r²SCAN+rVV10 predicts that LaRh2 (111) (Fd-3m) with a MgAg (111) (Pm-3m) overlayer has a work of separation of 2.40 J/m², a shortest distance across of 2.45 Å and a contact potential of 0.39 eV.

r²SCAN+rVV10 predicts that SrF2 (111) (Fm-3m) with a Ge4As2Te7 (0001) (R-3m) overlayer has a work of separation of 0.27 J/m², a shortest distance across of 3.69 Å and an interface dipole of -0.14 eV.

r²SCAN+rVV10 gives LiTa3O8 (110) (C2/c) with an YAlO3 (100) (Pnma) overlayer a work of separation of 1.82 J/m², a shortest distance across of 1.86 Å and an interface dipole of -1.46 eV.

r²SCAN+rVV10 gives LaPb3 (100) (Pm-3m) with a Co (100) (Fm-3m) overlayer a work of separation of 2.39 J/m², a shortest distance across of 2.80 Å and a contact potential of 1.09 eV.

r²SCAN+rVV10 gives GaP (110) (F-43m) with a CuAlO2 (10-10) (P63/mmc) overlayer a work of separation of 0.75 J/m², a shortest distance across of 2.03 Å and an interface dipole of -0.44 eV.

r²SCAN+rVV10 gives CrI3 (0001) (R-3) with an Ag (111) (Fm-3m) overlayer (remark: this method failed a lab check: work of separation) a work of separation of 0.71 J/m².

r²SCAN+rVV10 gives ThP (100) (Fm-3m) with a TiGe2 (111) (Fddd) overlayer a work of separation of 1.57 J/m², a shortest distance across of 2.43 Å and a contact potential of 1.58 eV.

r²SCAN+rVV10 predicts that Ti3AlC2 (0001) (P63/mmc) with a Cr (111) (Im-3m) overlayer has a work of separation of 4.11 J/m², a shortest distance across of 2.51 Å and a contact potential of -0.70 eV.

r²SCAN+rVV10 gives the V (110)/CeO2 (111) interface (remark: this method failed a lab check: a work of adhesion's change between two substrates) a work of separation of 3.32 J/m², a work of adhesion (at most twice the metal's surface energy) of 3.32 J/m² and a contact angle of 82 degrees.

r²SCAN+rVV10 predicts that P63/mmc MoS2(0001) on R-3m YOF(0001) has a work of separation of 0.27 J/m², a shortest distance across of 2.94 Å and an interface dipole of 0.08 eV.

r²SCAN+rVV10 gives P63/mmc MoSe2(0001) on F-43m BP(111)B a work of separation of 0.47 J/m², a shortest distance across of 3.41 Å and an interface dipole of -0.58 eV.

r²SCAN+rVV10 predicts that MgSe (100) (Fm-3m) with a SrTiO3 (100) (Pm-3m) overlayer has a work of separation of 1.23 J/m², a shortest distance across of 2.22 Å and an interface dipole of -3.46 eV.

r²SCAN+rVV10 gives K2PtS2 (011) (Immm) with a SrGa4 (101) (I4/mmm) overlayer (remark: this method failed a lab check: work of separation) a work of separation of 0.88 J/m².

r²SCAN+rVV10 predicts that I4/mcm Zr2Si(101) on P63/mmc Sr(10-11) has a work of separation of 1.41 J/m², a shortest distance across of 3.00 Å and a contact potential of 0.79 eV.

r²SCAN+rVV10 gives InGaN2 (100) (Pmc21) [wurtzite (11-20)] with a CoAl (110) (Pm-3m) overlayer (remark: this method failed a lab check: work of separation) a work of separation of 2.22 J/m².

r²SCAN+rVV10 gives P-6m2 MoP(10-10) on F-43m BAs(110) (remark: this method failed a lab check: work of separation) a work of separation of 1.99 J/m².

r²SCAN+rVV10 gives MgCN2 (11-20) (R-3m) with a GeS (100) (Pnma) overlayer a work of separation of 0.37 J/m², a shortest distance across of 2.87 Å and an interface dipole of 0.09 eV.

r²SCAN+rVV10 gives CuCrO2 (1-102) (R-3m) with a CrN (100) (Fm-3m) overlayer a work of separation of 2.54 J/m², a shortest distance across of 1.96 Å and an interface dipole of -0.19 eV.

r²SCAN+rVV10 predicts that InGaP2 (100) (P-4m2) [zincblende (110)] with a Pd2B (110) (Pnnm) overlayer (remark: this method failed a lab check: work of separation) has a work of separation of 1.62 J/m².

r²SCAN+rVV10 gives BaF2 (110) (Fm-3m) with an IrAs3 (110) (Im-3) overlayer a work of separation of 0.61 J/m², a shortest distance across of 2.19 Å and an interface dipole of 1.88 eV.

Experimentally, Sb on C (graphite) has a work of adhesion of 0.08 J/m² (liquid metal, contact angle). r²SCAN+rVV10 predicts that Sb(0001) on C(111) (diamond structure) (remark: this method failed its lab check) has a work of separation of 0.30 J/m², a work of adhesion (at most twice the metal's surface energy) of 0.30 J/m² and a contact angle of 90 degrees.

r²SCAN+rVV10 predicts that F-43m GaSb(110) on Aea2 Si2CN4(100) has a work of separation of 0.81 J/m², a shortest distance across of 1.93 Å and an interface dipole of -1.15 eV.

r²SCAN+rVV10 predicts that YP (100) (Fm-3m) with a MnIr (112) (P4/mmm) overlayer has a work of separation of 2.81 J/m², a shortest distance across of 2.28 Å and a contact potential of 0.31 eV.

r²SCAN+rVV10 predicts that the TiN (001)/Ti-terminated PbTiO3 (100) interface (remark: this method failed its lab check) has a work of separation of 1.91 J/m², a work of adhesion (at most twice the metal's surface energy) of 1.91 J/m² and a contact angle of 86 degrees.

r²SCAN+rVV10 predicts that BaSiF6 (10-10) (R-3m) with a Sr2Si (100) (Pnma) overlayer has a work of separation of 0.41 J/m², a shortest distance across of 2.47 Å and an interface dipole of 0.14 eV.

r²SCAN+rVV10 gives Sc2Te3 (001) (Fddd) with a Co2MnSi (110) (Fm-3m) overlayer (remark: this method failed a lab check: work of separation) a work of separation of 1.90 J/m².

r²SCAN+rVV10 predicts that the Sb (0001)/VN (110) interface has a work of separation of 1.20 J/m², a work of adhesion (at most twice the metal's surface energy) of 0.60 J/m², a contact angle of 0 degrees and a spacing of 2.31 Å.

r²SCAN+rVV10 gives Pr2O2Se (0001) (P-3m1) with a HfB2 (0001) (P6/mmm) overlayer (remark: this method failed a lab check: work of separation) a work of separation of 2.30 J/m².

r²SCAN+rVV10 gives BaTiO3 (110) (P4mm) with a BaCu2Se2 (100) (Pnma) overlayer a work of separation of 1.48 J/m², a shortest distance across of 2.53 Å and an interface dipole of 0.33 eV.

r²SCAN+rVV10 gives the Sn (100)/Ta2C (0001) interface a work of separation of 3.16 J/m², a work of adhesion (at most twice the metal's surface energy) of 1.19 J/m², a contact angle of 0 degrees and a spacing of 2.41 Å.

r²SCAN+rVV10 gives Sb2Te3 (0001) (R-3m) with a Bi2O2S (110) (Pnnm) overlayer a work of separation of 0.28 J/m², a shortest distance across of 3.30 Å and an interface dipole of -0.05 eV.

r²SCAN+rVV10 gives Pnma SrGd2O4(001) on Fm-3m SrTe(100) a work of separation of 0.78 J/m², a shortest distance across of 2.50 Å and an interface dipole of -0.33 eV.